Simulation summary

- Ti5Si2As in I4/mcm, No. 140: DFT (r2SCAN) 3d-projected electron count per Ti site in the occupied bands 3.0, mean energy of the filled titanium 3d states measured from the Fermi level -1.42 eV, 3p-projected electron count per Si site in the occupied bands 3.1, mean energy of the filled silicon 3p states measured from the Fermi level -3.19 eV, 4s-projected electron count per As site in the occupied bands 1.5, mean energy of the filled arsenic 4s states measured from the Fermi level -11.84 eV
- CaZnAs (calcium zinc arsenide) in C2/m, No. 12: DFT (r2SCAN) 3d-projected electron count per Zn site in the occupied bands 10, occupied Zn 3d band centre relative to the VBM -7.66 eV, 4s-projected electron count per As site in the occupied bands 1.8, occupied As 4s band centre relative to the VBM -11.10 eV, 4p-projected electron count per As site in the occupied bands 4.9, occupied As 4p band centre relative to the VBM -2.80 eV
- MnAgTeO6 in P-31c, No. 163: DFT (r2SCAN) 4d-projected electron count per Ag site in the occupied bands 9.4, mean energy of the filled silver 4d states measured from the Fermi level -2.68 eV, 3d-projected electron count per Mn site in the occupied bands 4.8, mean energy of the filled manganese 3d states measured from the Fermi level -3.65 eV, 5s-projected electron count per Te site in the occupied bands 0.7, mean energy of the filled tellurium 5s states measured from the Fermi level -10.16 eV
- Ag2ZrSeS2 in C2/m: DFT (r2SCAN) 4d-projected electron count per Ag site in the occupied bands 9.8, occupied Ag 4d band centre relative to the VBM -3.77 eV, 4d-projected electron count per Zr site in the occupied bands 2.7, 4p-projected electron count per Se site in the occupied bands 4.7, occupied Se 4p band centre relative to the VBM -2.89 eV, 3p-projected electron count per S site in the occupied bands 4.7
- Ca2BN2F in Pnma, No. 62: DFT (r2SCAN) 2p-projected electron count per B site in the occupied bands 1.5, occupied B 2p band centre relative to the VBM -3.12 eV, 2p-projected electron count per N site in the occupied bands 4.5, occupied N 2p band centre relative to the VBM -2.33 eV, 2p-projected electron count per F site in the occupied bands 5.8, occupied F 2p band centre relative to the VBM -5.25 eV
- LaAs5 (lanthanum arsenide) in P2_1/m, No. 11: DFT (r2SCAN) 4p-projected electron count per As site in the occupied bands 3.4, occupied As 4p band centre relative to the VBM -3.51 eV
- Ni3CuC (nickel copper carbide) in Pm-3m, No. 221: DFT (r2SCAN) 3d-projected electron count per Ni site in the occupied bands 8.7, mean energy of the filled nickel 3d states measured from the Fermi level -2.07 eV, 3d-projected electron count per Cu site in the occupied bands 9.8, mean energy of the filled copper 3d states measured from the Fermi level -2.12 eV, 2p-projected electron count per C site in the occupied bands 3.5, mean energy of the filled carbon 2p states measured from the Fermi level -5.89 eV
- ScInF6 (scandium indium fluoride) in R-3, No. 148: DFT (r2SCAN) 2p-projected electron count per F site in the occupied bands 5.6, occupied F 2p band centre relative to the VBM -1.02 eV
- intermetallic Hf9InSn2 in P4/mmm, No. 123: DFT (r2SCAN) 5s-projected electron count per Sn site in the occupied bands 1.2, mean energy of the filled tin 5s states measured from the Fermi level -8.51 eV, 5p-projected electron count per Sn site in the occupied bands 3.0, mean energy of the filled tin 5p states measured from the Fermi level -3.37 eV
- BaCaSb4 in Pm: r2SCAN+rVV10 5p-projected electron count per Ba site in the occupied bands 6.0, mean energy of the filled barium 5p states measured from the Fermi level -14.10 eV, 5s-projected electron count per Sb site in the occupied bands 1.8, mean energy of the filled antimony 5s states measured from the Fermi level -9.54 eV, 5p-projected electron count per Sb site in the occupied bands 3.8, mean energy of the filled antimony 5p states measured from the Fermi level -2.92 eV
- intermetallic LaSc2Al3 in P4/mmm, No. 123: DFT (r2SCAN) 3p-projected electron count per Al site in the occupied bands 2.2, mean energy of the filled aluminum 3p states measured from the Fermi level -2.34 eV
- Sr2Pd4Bi3As (strontium palladium bismuth arsenide) in P-4m2, No. 115: DFT (r2SCAN) 4s-projected electron count per As site in the occupied bands 1.8, mean energy of the filled arsenic 4s states measured from the Fermi level -10.77 eV, 4p-projected electron count per As site in the occupied bands 3.8, mean energy of the filled arsenic 4p states measured from the Fermi level -3.11 eV
- La5Pt6 in Cmmm: DFT (r2SCAN) 5d-projected electron count per La site in the occupied bands 2.0, mean energy of the filled lanthanum 5d states measured from the Fermi level -2.83 eV, 4f-projected electron count per La site in the occupied bands 0.2, mean energy of the filled lanthanum 4f states measured from the Fermi level -2.45 eV, 5d-projected electron count per Pt site in the occupied bands 9.0, mean energy of the filled platinum 5d states measured from the Fermi level -3.27 eV
- KYMo2O8 in Pbcn: DFT (r2SCAN) 3p-projected electron count per K site in the occupied bands 6.0, occupied K 3p band centre relative to the VBM -10.81 eV, 4d-projected electron count per Y site in the occupied bands 1.1, occupied Y 4d band centre relative to the VBM -2.89 eV, 4d-projected electron count per Mo site in the occupied bands 3.4, occupied Mo 4d band centre relative to the VBM -3.76 eV
- Sr3CaIrO6 (strontium calcium iridium oxide) in R-3c, No. 167: DFT (r2SCAN) 5d-projected electron count per Ir site in the occupied bands 6.7, occupied Ir 5d band centre relative to the VBM -3.61 eV, 2p-projected electron count per O site in the occupied bands 5.2, occupied O 2p band centre relative to the VBM -3.39 eV
- Rb2KIrH6 (rubidium potassium iridium hydride) in Fm-3m, No. 225: DFT (r2SCAN) 1s-projected electron count per H site in the occupied bands 1.3, occupied H 1s band centre relative to the VBM -2.29 eV
- mercury amide chloride in Pmma, No. 51: r2SCAN+rVV10 5d-projected electron count per Hg site in the occupied bands 9.8, occupied Hg 5d band centre relative to the VBM -5.55 eV, 2p-projected electron count per N site in the occupied bands 4.4, occupied N 2p band centre relative to the VBM -5.06 eV, 1s-projected electron count per H site in the occupied bands 0.4, occupied H 1s band centre relative to the VBM -6.57 eV
- intermetallic CaLaY2Co in P4/mmm, No. 123: DFT (r2SCAN) 5d-projected electron count per La site in the occupied bands 2.7, mean energy of the filled lanthanum 5d states measured from the Fermi level -1.52 eV, 4f-projected electron count per La site in the occupied bands 0.2, mean energy of the filled lanthanum 4f states measured from the Fermi level -1.18 eV, 4d-projected electron count per Y site in the occupied bands 2.0, mean energy of the filled yttrium 4d states measured from the Fermi level -1.39 eV
- intermetallic Sc3RhCu2 in P-3m1, No. 164: DFT (r2SCAN) 3d-projected electron count per Sc site in the occupied bands 1.9, mean energy of the filled scandium 3d states measured from the Fermi level -2.15 eV, 4d-projected electron count per Rh site in the occupied bands 8.4, mean energy of the filled rhodium 4d states measured from the Fermi level -2.82 eV, 3d-projected electron count per Cu site in the occupied bands 9.7, mean energy of the filled copper 3d states measured from the Fermi level -3.39 eV
- intermetallic Ti10CuSn7 in P-31m, No. 162: DFT (r2SCAN) 5p-projected electron count per Sn site in the occupied bands 3.1, mean energy of the filled tin 5p states measured from the Fermi level -2.94 eV
- Na2Pb3ZrS6 (sodium lead zirconium sulfide) in C2/m, No. 12: DFT (r2SCAN) 6s-projected electron count per Pb site in the occupied bands 1.9, occupied Pb 6s band centre relative to the VBM -7.23 eV, 6p-projected electron count per Pb site in the occupied bands 1.5, 4d-projected electron count per Zr site in the occupied bands 2.5, 3p-projected electron count per S site in the occupied bands 4.8, occupied S 3p band centre relative to the VBM -2.56 eV
- C15H15CuN2O6P in P-1, No. 2: r2SCAN+rVV10 2p-projected electron count per N site in the occupied bands 3.6, occupied N 2p band centre relative to the VBM -5.32 eV, 1s-projected electron count per H site in the occupied bands 0.6, occupied H 1s band centre relative to the VBM -6.10 eV, 3d-projected electron count per Cu site in the occupied bands 9.2, occupied Cu 3d band centre relative to the VBM -1.90 eV
- Ra2YUO6 (radium yttrium uranium oxide) in I4/m, No. 87: r2SCAN+U 2p-projected electron count per O site in the occupied bands 4.9, occupied O 2p band centre relative to the VBM -2.76 eV
- C32H28Cl2CuN4O2 in P-1, No. 2: r2SCAN+rVV10 2p-projected electron count per C site in the occupied bands 2.7, occupied C 2p band centre relative to the VBM -5.24 eV, 2p-projected electron count per O site in the occupied bands 4.6, occupied O 2p band centre relative to the VBM -4.26 eV, 3p-projected electron count per Cl site in the occupied bands 5.6, occupied Cl 3p band centre relative to the VBM -1.76 eV
- AlB2-type gadolinium disilicide: DFT (r2SCAN) 5d-projected electron count per Gd site in the occupied bands 2.4, mean energy of the filled gadolinium 5d states measured from the Fermi level -2.97 eV, 4f-projected electron count per Gd site in the occupied bands 7.1, mean energy of the filled gadolinium 4f states measured from the Fermi level -5.31 eV, 3p-projected electron count per Si site in the occupied bands 2.8, mean energy of the filled silicon 3p states measured from the Fermi level -4.34 eV
- NaY(CO3)2 in C2/c: DFT (r2SCAN) 4d-projected electron count per Y site in the occupied bands 1.2, occupied Y 4d band centre relative to the VBM -4.17 eV, 2p-projected electron count per C site in the occupied bands 1.4, occupied C 2p band centre relative to the VBM -6.06 eV, 2p-projected electron count per O site in the occupied bands 4.8, occupied O 2p band centre relative to the VBM -3.20 eV
- intermetallic PdPt10In6 in C2/m, No. 12: DFT (r2SCAN) 5p-projected electron count per In site in the occupied bands 2.0, mean energy of the filled indium 5p states measured from the Fermi level -4.34 eV
- ZrPt4Zn3 in Pmma: DFT (r2SCAN) 4d-projected electron count per Zr site in the occupied bands 3.1, mean energy of the filled zirconium 4d states measured from the Fermi level -3.57 eV, 5d-projected electron count per Pt site in the occupied bands 9.1, mean energy of the filled platinum 5d states measured from the Fermi level -3.68 eV, 3d-projected electron count per Zn site in the occupied bands 10, mean energy of the filled zinc 3d states measured from the Fermi level -7.56 eV
- Ba2IrSnN in P4/mmm: r2SCAN+rVV10 5p-projected electron count per Sn site in the occupied bands 3.4, mean energy of the filled tin 5p states measured from the Fermi level -1.14 eV, 2p-projected electron count per N site in the occupied bands 4.1, mean energy of the filled nitrogen 2p states measured from the Fermi level -4.58 eV
- intermetallic Fe2Ru2Ir5 in C2/m, No. 12: DFT (r2SCAN) 3d-projected electron count per Fe site in the occupied bands 6.5, mean energy of the filled iron 3d states measured from the Fermi level -3.49 eV, 4d-projected electron count per Ru site in the occupied bands 7.2, mean energy of the filled ruthenium 4d states measured from the Fermi level -3.28 eV, 5d-projected electron count per Ir site in the occupied bands 7.9, mean energy of the filled iridium 5d states measured from the Fermi level -3.76 eV
- intermetallic Y2Pd4AlSn3 in P-4m2, No. 115: DFT (r2SCAN) 5s-projected electron count per Sn site in the occupied bands 1.3, mean energy of the filled tin 5s states measured from the Fermi level -8.03 eV, 5p-projected electron count per Sn site in the occupied bands 2.9, mean energy of the filled tin 5p states measured from the Fermi level -3.10 eV
- La3Pt2Si3 (lanthanum platinum silicide) in Cmcm, No. 63: DFT (r2SCAN) 3p-projected electron count per Si site in the occupied bands 3.0, mean energy of the filled silicon 3p states measured from the Fermi level -2.56 eV